r2SCAN+rVV10 predicts that a 4-layer stack of H-MoTe2 in AbA CaC BcB CbC stacking (stacking listed bottom to top, anions in uppercase) (remark: not checked against measurements) has a proportion of the conduction-band-edge state localised in layer 1 from the bottom of 4 %, a proportion of the conduction-band-edge state localised in layer 2 from the bottom of 21 %, a proportion of the conduction-band-edge state localised in layer 3 from the bottom of 47 % and a proportion of the conduction-band-edge state localised in layer 4 from the bottom of 27 %.
HSE06 on r2SCAN+rVV10 geometries predicts that 4-layer WS2 with AbA CaC BcB CbC stacking (stacking listed bottom to top, anions in uppercase) (remark: not checked against measurements) has a proportion of the conduction-band-edge state localised in layer 1 from the bottom of 0.00 %, a proportion of the conduction-band-edge state localised in layer 2 from the bottom of 0.00 %, a proportion of the conduction-band-edge state localised in layer 3 from the bottom of 100 % and a proportion of the conduction-band-edge state localised in layer 4 from the bottom of 0.00 %.
r2SCAN+rVV10 gives 4L MoS2 (AbA BaB AcA CaC) (stacking listed bottom to top, anions in uppercase) (remark: not checked against measurements) a proportion of the conduction-band-edge state localised in layer 1 from the bottom of 0.00 %, a proportion of the conduction-band-edge state localised in layer 2 from the bottom of 100 %, a proportion of the conduction-band-edge state localised in layer 3 from the bottom of 0.00 % and a proportion of the conduction-band-edge state localised in layer 4 from the bottom of 0.00 %.
HSE06 on r2SCAN+rVV10 geometries gives a 4-layer stack of BN in Ab Ca Ab Ba stacking (stacking listed bottom to top, anions in uppercase) (remark: not checked against measurements) a proportion of the conduction-band-edge state localised in layer 1 from the bottom of 6 %, a proportion of the conduction-band-edge state localised in layer 2 from the bottom of 22 %, a proportion of the conduction-band-edge state localised in layer 3 from the bottom of 44 % and a proportion of the conduction-band-edge state localised in layer 4 from the bottom of 28 %.
HSE06 on r2SCAN+rVV10 geometries gives a 4-layer stack of InSe in AbbA BccB CbbC BaaB stacking (stacking listed bottom to top, anions in uppercase) (remark: not checked against measurements) a proportion of the conduction-band-edge state localised in layer 1 from the bottom of 19 %, a proportion of the conduction-band-edge state localised in layer 2 from the bottom of 31 %, a proportion of the conduction-band-edge state localised in layer 3 from the bottom of 30 % and a proportion of the conduction-band-edge state localised in layer 4 from the bottom of 20 %.
HSE06 on r2SCAN+rVV10 geometries predicts that 4L-WSe2 in the AbA-BcB-CbC-BaB configuration (stacking listed bottom to top, anions in uppercase) (remark: not checked against measurements) has a proportion of the conduction-band-edge state localised in layer 1 from the bottom of 18 %, a proportion of the conduction-band-edge state localised in layer 2 from the bottom of 38 %, a proportion of the conduction-band-edge state localised in layer 3 from the bottom of 35 % and a proportion of the conduction-band-edge state localised in layer 4 from the bottom of 9 %.
HSE06 on r2SCAN+rVV10 geometries predicts that the AbA/CaC/AcA/CaC polytype of 4-layer MoSe2 (stacking listed bottom to top, anions in uppercase) (remark: not checked against measurements) has a proportion of the conduction-band-edge state localised in layer 1 from the bottom of 8 %, a proportion of the conduction-band-edge state localised in layer 2 from the bottom of 34 %, a proportion of the conduction-band-edge state localised in layer 3 from the bottom of 41 % and a proportion of the conduction-band-edge state localised in layer 4 from the bottom of 17 %.